Computed values

We ran GFN1-xTB (tight binding) on HfSi3C4 in R3m (remark: doubtful: the cell is unstable against strain in DFT) and found that its bulk modulus K is 164 GPa.

When AlGaInN₃ in P6₃mc is calculated with DFT-PBEsol, the bulk modulus K is 169 GPa.

When ordered PbGe₂.₅Si₂.₅ in P3m1 is calculated with PET-OMat-S (machine-learned potential), the bulk modulus K is 56 GPa.

We ran PET-MAD-S 1.6 (machine-learned potential) on GaN₅Sc₃Y in R3m and found that its bulk modulus K is 191 GPa.

We ran MACE-MPA-0 (machine-learned potential) on RuSi₄Ti in R3̄m and found that its bulk modulus K is 108 GPa.

We ran DFT-PBEsol on L12 Fe₃Pd and found that its bulk modulus K is 194 GPa.

As measured, unstrained CdO (monteponite, Fm-3m) has a bulk modulus of 148 GPa (isothermal). We ran DFT-PBEsol on monteponite (cadmium monoxide) (lattice fixed to that of CaO) and found that its bulk modulus K is 118 GPa.

When CoFe₂Ni in P2/m is calculated with EAM (force field), the bulk modulus K is 160 GPa.

We ran DFT-PBE on RhRuZn₂ in Fm3̄m and found that its bulk modulus K is 176 GPa.

Experiment gives PbSe (Fm-3m) a bulk modulus of 48.5 GPa. We ran vdW-DF-cx on clausthalite (lead monoselenide) and found that its bulk modulus K is 52 GPa.

When ordered Mg₀.₄Zn₀.₆O in Imm2 is calculated with MACE-MPA-0 (machine-learned potential), the bulk modulus K is 125 GPa.

When As₂Ga₇P₅ in R3m is calculated with SevenNet-0 (machine-learned potential), the bulk modulus K is 69 GPa.

When InAlPAs in P3m1 is calculated with PET-MAD-S 1.6+D3(BJ) (machine-learned potential), the bulk modulus K is 68 GPa.

We ran SevenNet-0 (machine-learned potential) on Ge₂NiPd in Pmn2₁ and found that its bulk modulus K is 118 GPa.

When Ba₂O₉PbTi₃ in P3̄m1 is calculated with MACE-MPA-0+D3(BJ) (machine-learned potential), the bulk modulus K is 180 GPa.

We ran DFT-PBEsol on AlBi₃In₂ in P3m1 (lattice fixed to that of In₂AlSb₃) and found that its bulk modulus K is 57 GPa.